Calculated properties

Calculations on the reaction Ni(tmeda)* → Ni* + tmeda* on Si-terminated NiSi2(111) precovered with 5.2 Cl per nm² (1.15 nm² cell, tmeda: tetramethylethylenediamine) with harmonic transition-state theory on RPBE//rev-vdW-DF2 yield a log10 of the forward rate constant in s⁻¹ (200 °C) of 6.2, a log10 of the forward rate constant in s⁻¹ (300 °C) of 7.3, a log10 of the forward rate constant in s⁻¹ (400 °C) of 8.1 and a log10 of the backward rate constant in s⁻¹ (300 °C, per site at unit coverages) of 13.1.
With harmonic transition-state theory on optB88-vdW//rev-vdW-DF2, we obtain for Ni(PF3)4* → Ni(PF3)3* + PF3* on the (111) face of NiSi, Ni/Si-terminated, with 1.9 PF3 nm⁻² preadsorbed (lateral cell area: 1.54 nm²) (remark: the same calculation in rev-vdW-DF2 missed its lab check on clean surfaces' barriers; may be too fast, as any rise to the separated fragments isn't counted) a log10 of the forward rate constant in s⁻¹ (200 °C) of 0.8, a log10 of the forward rate constant in s⁻¹ (300 °C) of 2.7, a log10 of the forward rate constant in s⁻¹ (400 °C) of 4.0 and a log10 of the reaction probability per collision from the gas (300 °C, if the layer doesn't block it) of -6.4.
Calculations on adsorbed BH3 → adsorbed BH2 + adsorbed H on Rh(111) bearing 2.5 Me-amd ligands per nm² (1.57 nm² cell, Me-amd: N,N'-dimethylacetamidinate) with harmonic transition-state theory on RPBE//rev-vdW-DF2 yield a log10 of the forward rate constant in s⁻¹ (200 °C) of 12.2, a log10 of the forward rate constant in s⁻¹ (300 °C) of 12.4, a log10 of the forward rate constant in s⁻¹ (400 °C) of 12.6 and a log10 of the backward rate constant in s⁻¹ (300 °C, per site at unit coverages) of 10.0.
Calculations on the decomposition of surface-bound CH3CH(CH3)OH to surface-bound CH3C(CH3)OH and H on Ir(111) with 7.8 coadsorbed CO per nm² (lateral cell area: 1.03 nm²) with harmonic transition-state theory on rev-vdW-DF2 (remark: this method missed its lab check on clean surfaces' barriers; the layer rearranges into a higher form than its reference, and a lower one may exist; the barrier may be too high, as the path starts above the reactants' lowest state; the barrier may be too low, as DFT didn't follow the whole path; may be too fast, as any rise to the separated fragments isn't counted) yield a log10 of the forward rate constant in s⁻¹ (200 °C) of 7.2, a log10 of the forward rate constant in s⁻¹ (300 °C) of 8.3 and a log10 of the forward rate constant in s⁻¹ (400 °C) of 9.0.
With harmonic transition-state theory on optB88-vdW//rev-vdW-DF2, we obtain for the reaction CH2NC* → CH2* + CN* on Si/Ti-terminated C54-TiSi2(131) (axes a < b < c) (remark: the same calculation in rev-vdW-DF2 missed its lab check on barriers) a log10 of the forward rate constant in s⁻¹ (200 °C) of 2.6, a log10 of the forward rate constant in s⁻¹ (300 °C) of 4.3, a log10 of the forward rate constant in s⁻¹ (400 °C) of 5.6 and a log10 of the backward rate constant in s⁻¹ (300 °C, per site at unit coverages) of -2.6.
Calculations on CH3CH2I(ads) → CH3CHI(ads) + H(ads) on Mo(110) at an O precoverage of 10.7 nm⁻² (lateral cell area: 1.12 nm²) with harmonic transition-state theory on optB88-vdW//rev-vdW-DF2 (remark: the same calculation in rev-vdW-DF2 missed its lab check on clean surfaces' barriers; the layer has a lower arrangement that the search missed; the layer rearranges into a higher form than its reference, and a lower one may exist; further bonds break past the saddle) yield a log10 of the forward rate constant in s⁻¹ (200 °C) of 0.0, a log10 of the forward rate constant in s⁻¹ (300 °C) of 2.1 and a log10 of the forward rate constant in s⁻¹ (400 °C) of 3.7.
With harmonic transition-state theory on optB88-vdW//rev-vdW-DF2, we obtain for the reaction cyclo[C(CHCH2)CHCHCHCH]* → cyclo[C(CCH2)CHCHCHCH]* + H* on Ru/Si-terminated CsCl-type RuSi(110) precovered with 14.4 Si per nm² (lateral cell area: 0.97 nm²) (remark: the same calculation in rev-vdW-DF2 missed its lab check on clean surfaces' barriers; the surface itself rearranges; the layer rearranges into a higher form than its reference, and a lower one may exist; the barrier may be too high, as the path starts above the reactants' lowest state) a log10 of the forward rate constant in s⁻¹ (200 °C) of -3.2, a log10 of the forward rate constant in s⁻¹ (300 °C) of -0.3 and a log10 of the forward rate constant in s⁻¹ (400 °C) of 1.8.
With harmonic transition-state theory on optB88-vdW//rev-vdW-DF2, we obtain for the reaction Mo(NH3)Cl5* → Mo(NH2)Cl5* + H* on Mo/N-terminated β-Mo2N(001) (remark: the same calculation in rev-vdW-DF2 missed its lab check on barriers; the path may rise further; only an estimate, as no saddle converged) a log10 of the forward rate constant in s⁻¹ (200 °C) of 4.8, a log10 of the forward rate constant in s⁻¹ (300 °C) of 6.1, a log10 of the forward rate constant in s⁻¹ (400 °C) of 7.1 and a log10 of the backward rate constant in s⁻¹ (300 °C, per site at unit coverages) of 7.3.
With harmonic transition-state theory on optB88-vdW//rev-vdW-DF2, we obtain for (CH3)3CNH* → CH3C(CH3)NH* + CH3* on Hf/N-terminated HfN(100) (remark: the same calculation in rev-vdW-DF2 missed its lab check on barriers) a log10 of the forward rate constant in s⁻¹ (200 °C) of -0.7, a log10 of the forward rate constant in s⁻¹ (300 °C) of 1.7, a log10 of the forward rate constant in s⁻¹ (400 °C) of 3.4 and a log10 of the backward rate constant in s⁻¹ (300 °C, per site at unit coverages) of -1.6.
With harmonic transition-state theory on optB88-vdW//rev-vdW-DF2, we obtain for CH3CH2I(ads) → CH2CH2I(ads) + H(ads) on Ru(0001) with 1.3 nm⁻² of preadsorbed hexafluoroacetylacetonate (1.59 nm² cell, hfac: hexafluoroacetylacetonate) (remark: the same calculation in rev-vdW-DF2 missed its lab check on clean surfaces' barriers; may be too fast, as any rise to the separated fragments isn't counted; a reactant or product has no intact minimum; further bonds break past the saddle) a log10 of the forward rate constant in s⁻¹ (200 °C) of 11.4, a log10 of the forward rate constant in s⁻¹ (300 °C) of 11.7 and a log10 of the forward rate constant in s⁻¹ (400 °C) of 11.9.
With harmonic transition-state theory on r2SCAN+rVV10//rev-vdW-DF2, we obtain for CH3N(CH3)CH2CHNCH2* → CH3N(CH3)CH2CHNCH* + H* on the Al-terminated NiAl(100) surface (remark: the same calculation in rev-vdW-DF2 missed its lab check on barriers) a log10 of the forward rate constant in s⁻¹ (200 °C) of 10.2, a log10 of the forward rate constant in s⁻¹ (300 °C) of 10.7, a log10 of the forward rate constant in s⁻¹ (400 °C) of 11.0 and a log10 of the backward rate constant in s⁻¹ (300 °C, per site at unit coverages) of 8.7.
Calculations on the reaction Al(iPr-amd)(CH3)2* → Al(iPr-amd)(CH3)* + CH3* on Al-terminated Ni2Al3(10-11) (iPr-amd: N,N'-diisopropylacetamidinate) with harmonic transition-state theory on rev-vdW-DF2 (remark: this method missed its lab check on barriers; the barrier may be too low, as DFT didn't follow the whole path; the barrier may be far too high, as the path may not begin at the reactant's lowest pose) yield a log10 of the forward rate constant in s⁻¹ (200 °C) of 6.5, a log10 of the forward rate constant in s⁻¹ (300 °C) of 7.9, a log10 of the forward rate constant in s⁻¹ (400 °C) of 8.8, a log10 of the backward rate constant in s⁻¹ (300 °C, per site at unit coverages) of -0.7 and a log10 of the reaction probability per collision from the gas (300 °C) of 0.0.
Calculations on the reaction SiCl4* → SiCl3* + Cl* on Co/Si-terminated CoSi(100) precovered with 3.2 Me-amd per nm² (1.56 nm² cell, Me-amd: N,N'-dimethylacetamidinate) with harmonic transition-state theory on rev-vdW-DF2 (remark: this method missed its lab check on clean surfaces' barriers; the layer has a lower arrangement that the search missed; the barrier may be too low, as DFT didn't follow the whole path; a lower path may have been missed; may be too fast, as any rise to the separated fragments isn't counted) yield a log10 of the forward rate constant in s⁻¹ (200 °C) of 8.8, a log10 of the forward rate constant in s⁻¹ (300 °C) of 9.5 and a log10 of the forward rate constant in s⁻¹ (400 °C) of 10.0.
With harmonic transition-state theory on optB88-vdW//rev-vdW-DF2, we obtain for the reaction Cu(hfac)2* → Cu(CF3C(O)CC(CF3)O)(hfac)* + H* on Al/Cu-terminated η2-CuAl(001) (axes b < c < a) (hfac: hexafluoroacetylacetonate) (remark: the same calculation in rev-vdW-DF2 missed its lab check on barriers; it probably has a faster way to split; only an estimate, as no saddle converged; further bonds break past the saddle) a log10 of the forward rate constant in s⁻¹ (200 °C) of 3.4, a log10 of the forward rate constant in s⁻¹ (300 °C) of 5.1, a log10 of the forward rate constant in s⁻¹ (400 °C) of 6.3, a log10 of the backward rate constant in s⁻¹ (300 °C, per site at unit coverages) of 2.1 and a log10 of the reaction probability per collision from the gas (300 °C) of 0.0.
Calculations on the reaction cyclo[CH(SiCl2)CHCHCHCH]* → (Cp)* + SiCl2* on Mo/Si-terminated tetragonal MoSi2(110) with harmonic transition-state theory on rev-vdW-DF2 (remark: this method missed its lab check on barriers) yield a log10 of the forward rate constant in s⁻¹ (200 °C) of 2.3, a log10 of the forward rate constant in s⁻¹ (300 °C) of 4.5, a log10 of the forward rate constant in s⁻¹ (400 °C) of 6.1 and a log10 of the backward rate constant in s⁻¹ (300 °C, per site at unit coverages) of 9.0.
With harmonic transition-state theory on optB88-vdW//rev-vdW-DF2, we obtain for Si3H8* dissociation into SiH3SiH2SiH2* and H* on Si-terminated TaSi2(10-12) with 6.5 preadsorbed I atoms per nm² (lateral cell area: 1.53 nm²) (remark: the same calculation in rev-vdW-DF2 missed its lab check on clean surfaces' barriers; the surface itself rearranges; an adsorbed state may be short-lived; it may split as it lands; the search may have missed a lower arrangement of the layer; the barrier may be far too high, as the top wasn't joined to the reactant; no saddle, as the path falls straight to the products; further bonds break past the saddle) a log10 of the forward rate constant in s⁻¹ (200 °C) of -11.6, a log10 of the forward rate constant in s⁻¹ (300 °C) of -7.7 and a log10 of the forward rate constant in s⁻¹ (400 °C) of -5.0.
With harmonic transition-state theory on RPBE//rev-vdW-DF2, we obtain for the adsorbed-state dissociation Al(N(CH3)2)Cl2* → AlCl2* + N(CH3)2* on RuAl(110) terminated by both Al and Ru a log10 of the forward rate constant in s⁻¹ (200 °C) of 5.4, a log10 of the forward rate constant in s⁻¹ (300 °C) of 6.7, a log10 of the forward rate constant in s⁻¹ (400 °C) of 7.6, a log10 of the backward rate constant in s⁻¹ (300 °C, per site at unit coverages) of 10.2 and a log10 of the reaction probability per collision from the gas (300 °C) of -1.9.
Calculations on SiFI2(ads) → SiI2(ads) + F(ads) on Ti5Si3(0001) with mixed Si/Ti termination with harmonic transition-state theory on rev-vdW-DF2 (remark: this method missed its lab check on barriers; the program warned about an electronic state; the saddle has no imaginary mode on a rigid slab; the barrier may be too low, as DFT didn't follow the whole path) yield a log10 of the forward rate constant in s⁻¹ (200 °C) of 5.8, a log10 of the forward rate constant in s⁻¹ (300 °C) of 7.0, a log10 of the forward rate constant in s⁻¹ (400 °C) of 7.9 and a log10 of the backward rate constant in s⁻¹ (300 °C, per site at unit coverages) of -3.8.
Calculations on the reaction Cu(hfac)(cod)* → Cu(CF3C(O)CC(CF3)O)(cod)* + H* on Al-terminated θ-CuAl2(001) precovered with 3.8 CH3 per nm² (1.83 nm² cell, cod: 1,5-cyclooctadiene, hfac: hexafluoroacetylacetonate) with harmonic transition-state theory on RPBE//rev-vdW-DF2 (remark: the surface itself rearranges; a bond is so stretched that an adsorbate may be little more than its pieces; an adsorbed state may be short-lived; it may split as it lands; the search may have missed a lower arrangement of the layer; may be too fast, as any rise to the separated fragments isn't counted) yield a log10 of the forward rate constant in s⁻¹ (200 °C) of -8.8, a log10 of the forward rate constant in s⁻¹ (300 °C) of -4.8 and a log10 of the forward rate constant in s⁻¹ (400 °C) of -2.0.
Calculations on the reaction HCN* → CN* + H* on Pt(111) with harmonic transition-state theory on optB88-vdW//rev-vdW-DF2 (remark: the same calculation in rev-vdW-DF2 missed its lab check on barriers) yield a log10 of the forward rate constant in s⁻¹ (200 °C) of 3.3, a log10 of the forward rate constant in s⁻¹ (300 °C) of 5.1, a log10 of the forward rate constant in s⁻¹ (400 °C) of 6.4, a log10 of the backward rate constant in s⁻¹ (300 °C, per site at unit coverages) of 5.4 and a log10 of the reaction probability per collision from the gas (300 °C) of -2.5.
With harmonic transition-state theory on r2SCAN+rVV10//rev-vdW-DF2, we obtain for the reaction Al(N(CH3)2)3* → Al(N(CH3)2)2* + N(CH3)2* on Al/Sc-terminated Al3Sc(111) precovered with 2.5 (Cp) per nm² (lateral cell area: 2.03 nm²) (remark: the same calculation in rev-vdW-DF2 missed its lab check on clean surfaces' barriers; the surface itself rearranges; may be too fast, as any rise to the separated fragments isn't counted) a log10 of the forward rate constant in s⁻¹ (200 °C) of 4.7, a log10 of the forward rate constant in s⁻¹ (300 °C) of 6.2, a log10 of the forward rate constant in s⁻¹ (400 °C) of 7.3 and a log10 of the reaction probability per collision from the gas (300 °C, if the layer doesn't block it) of -4.5.
Calculations on the reaction SiHOCH3* → SiOCH3* + H* on Si-terminated ZrSi2(021) (axes c < a < b) with harmonic transition-state theory on rev-vdW-DF2 (remark: this method missed its lab check on barriers; the barrier may be too low, as DFT didn't follow the whole path) yield a log10 of the forward rate constant in s⁻¹ (200 °C) of 11.8, a log10 of the forward rate constant in s⁻¹ (300 °C) of 12.2, a log10 of the forward rate constant in s⁻¹ (400 °C) of 12.5 and a log10 of the backward rate constant in s⁻¹ (300 °C, per site at unit coverages) of 5.3.
Calculations on the reaction Si3H8* → SiH3SiHSiH3* + H* on Si-terminated MnP-type RhSi(011) (axes b < a < c) precovered with 12.6 Si per nm² (1.58 nm² cell) with harmonic transition-state theory on r2SCAN+rVV10//rev-vdW-DF2 (remark: the same calculation in rev-vdW-DF2 missed its lab check on clean surfaces' barriers; the search may have missed a lower arrangement of the layer) yield a log10 of the forward rate constant in s⁻¹ (200 °C) of 10.5, a log10 of the forward rate constant in s⁻¹ (300 °C) of 10.7, a log10 of the forward rate constant in s⁻¹ (400 °C) of 10.9, a log10 of the backward rate constant in s⁻¹ (300 °C, per site at unit coverages) of 2.2 and a log10 of the reaction probability per collision from the gas (300 °C) of -1.2.
Calculations on the reaction SiH3SiH2* → SiH3* + SiH2* on Si-terminated Mo3Si(110) precovered with 5.9 O per nm² (1.35 nm² cell) with harmonic transition-state theory on r2SCAN+rVV10//rev-vdW-DF2 (remark: the same calculation in rev-vdW-DF2 missed its lab check on clean surfaces' barriers; the layer rearranges into a higher form than its reference, and a lower one may exist; an adsorbate has partly split) yield a log10 of the forward rate constant in s⁻¹ (200 °C) of 8.8, a log10 of the forward rate constant in s⁻¹ (300 °C) of 9.5 and a log10 of the forward rate constant in s⁻¹ (400 °C) of 10.0.
With harmonic transition-state theory on RPBE//rev-vdW-DF2, we obtain for the reaction Ti(N(CH3)2)2Cl2* → Ti(N(CH3)2)Cl2* + N(CH3)2* on Al-terminated Al3Ti(110) precovered with 2.9 N(CH3)2 per nm² (lateral cell area: 1.4 nm²) (remark: the layer rearranges into a higher form than its reference, and a lower one may exist; may be too fast, as any rise to the separated fragments isn't counted; the reactant is unbound in this method, so this means little) a log10 of the forward rate constant in s⁻¹ (200 °C) of -0.6, a log10 of the forward rate constant in s⁻¹ (300 °C) of 1.6 and a log10 of the forward rate constant in s⁻¹ (400 °C) of 3.1.
Calculations on the reaction TaH(NH3)Cp2* → TaH(NH2)Cp2* + H* on N-terminated ε-TaN(10-11) with harmonic transition-state theory on RPBE//rev-vdW-DF2 (remark: an adsorbate's ring lies on the surface, and has nearly left its metal) yield a log10 of the forward rate constant in s⁻¹ (200 °C) of 8.8, a log10 of the forward rate constant in s⁻¹ (300 °C) of 9.5, a log10 of the forward rate constant in s⁻¹ (400 °C) of 10.0 and a log10 of the backward rate constant in s⁻¹ (300 °C, per site at unit coverages) of -0.8.
Calculations on the reaction Ti(N(CH3)2)2(NH2)(Cp)* → Ti(HN(CH3)2)(N(CH3)2)Cp(NH)* on N/Ti-terminated TiN(100) with harmonic transition-state theory on r2SCAN+rVV10//rev-vdW-DF2 (remark: the same calculation in rev-vdW-DF2 missed its lab check on barriers; further bonds break past the saddle) yield a log10 of the forward rate constant in s⁻¹ (200 °C) of -5.3, a log10 of the forward rate constant in s⁻¹ (300 °C) of -2.2, a log10 of the forward rate constant in s⁻¹ (400 °C) of 0.0 and a log10 of the backward rate constant in s⁻¹ (300 °C) of 2.2.